SiO₂(101) (α-cristobalite, 4.9 single silanols/nm²), band of the rock of CH3 bonded to In (the lower in wavenumber of 2 such; 2 modes per cell) at the reacting site after the step Hf-O-H* + InMe3 → Hf-O-InMe2* + CH4 (earlier: HfCl4 binds at O-H and loses Cl as HCl, then H2O replaces the grafted group's Cl with OH, releasing HCl (three times)), 1.6 nm² supercell by rev-vdW-DF2 (remark: such values missed their lab check in r2SCAN+rVV10; the product may have lower forms; less sure, as it couples to atoms that were held) -> harmonic vibrational frequency (intensity-weighted average) 684 cm⁻¹